Simulation summary

DFT (PBE) run on MnFePt2 (Pmmm) (remark: not the ground state) finished: density ρ = 14.34 g/cc, mean nearest-neighbor separation = 2.701 angstrom, length of lattice vector a = 2.803 angstrom, lattice parameter b = 3.678 angstrom, c lattice constant = 5.625 angstrom, mean bond length between the Pt site and its 12 nearest neighbours = 2.740 angstrom
Stillinger-Weber (force field) run on Zn₅CdS₅Se (P3m1), (112̄0) in-plane biaxial strain of +2% finished: atomic volume = 21.5 Å³/atom
HSE06@PBE run on HfZrSi2O8 (I-4) finished: theoretical minimum direct energy gap = 6.719 eV
r2SCAN meta-GGA run on TiSF2 (P4/mmm), on the lattice of HfSF2 finished: bulk modulus = 45 GPa